Calculated properties

Formula; Space group; Case; Method; Remark; Result; experimental value
AuAgTe2; P3m1, #156; -; HSE; -; lowest optical phonon at the zone centre (negative if imaginary) 32.36 cm⁻¹; -
Cd2Mg2KSb3; R-3m, #166; -; r²SCAN; -; hole mass (harmonic mean over directions) 0.124 m_e; -
TiCd2Se2S2; Fmm2, #42; -; r²SCAN; -; lowest optical phonon at the zone centre (negative if imaginary) 42.93 cm⁻¹; -
Al2GaIn3N6; P3m1, #156; -; DFT-LDA; -; volume 12.7 Å³/atom; -
L12 MnPt3; Pm-3m; +2% biaxial strain in the (111) plane, other dimensions held; OFR2; -; "density of states within about 0.2 eV of the Fermi level 0.809 states/eV per atom; mean Fermi velocity 4.146 10⁵ m/s; spin polarisation near the Fermi level 17.90 %; largest spin moment on one atom 3.924 μB; energy relative to the unstrained cell 17.95 meV/atom; mean in-plane stress, positive in tension 9.767 GPa"; unstrained MnPt3 (Pm-3m): ordered moment = 3.72 μB (for Mn, Mn site, incompletely ordered alloy, polarized neutron diffraction)
ZnNb2Ta3; P4/mmm, #123; -; r2SCAN+SOC; -; density of states within about 0.2 eV of the Fermi level 0.921 states/eV per atom; -
Cs4TeSeS4; Cm; -; r²SCAN; -; lowest optical phonon at the zone centre (negative if imaginary) 29.90 cm⁻¹; -
CoTiSi; P-62m, #189; -; optB88-vdW; -; energy of formation -0.75 eV/atom; -
LiPdZr; Fmm2, #42; -; SG4; -; density of states within about 0.4 eV of the Fermi level 0.729 states/eV per atom; -
SnVTi2; P4/mmm, #123; -; r²SCAN; -; "resistivity from phonons at 300 K (in the basal plane) 47.47 μΩ cm; resistivity from phonons at 300 K (along c) 52.27 μΩ cm; electron-phonon coupling constant λ 0.590; electrons' mean free path at 300 K 2.940 nm"; -
palladium dioxide; P-3m1, #164; -; DFT-LDA; doubtful: it relaxed to a cell whose proportions differ from the given one's by over 8%; "hole mass (harmonic mean over directions) 3.624 m_e; shear modulus (Hill average) 53.87 GPa; Young's modulus (Hill average) 133.7 GPa; elastic constant C11 355.3 GPa; elastic constant C12 98.61 GPa"; -
AuTi3; P4/mmm, #123; (001) in-plane biaxial strain of +2%, no out-of-plane cell relaxation; PET-OMAD-S (machine-learned potential); without LO-TO splitting; top optical phonon 242 cm-1; -